Formula, Symmetry, Theory, ΔHf [eV/atom]
Rb2SeCl4I2, #139, PET-OMat-S+D3(BJ) (machine-learned potential), -1.3